a mean-field microkinetic model on optB88-vdW//rev-vdW-DF2 (worse than guessing on published processes) gives Ir growth on Ir(111) by thermal ALD with Ir(C2H4)2Cp–NH3–H2 cycles (doses: 10 Pa for 2 s then 100 Pa for 10 s then 100 Pa for 10 s, with 5 s purges) (remark: this model missed its lab check; the model has no sink for the precursor's carbon, so any that stays limits growth; self-limited growth, with solid C favoured) a net Ir growth per cycle at 300 °C of 0.19 atoms/nm².